DFT (LDA) gives AlNbO6PbSr (F-43m, cubic) (remark: doubtful: the cell and its end members may not have kept one structure) a mixing energy relative to Sr2AlNbO6 and Pb2AlNbO6 in the Fm-3m structure of -0.729 meV per atom.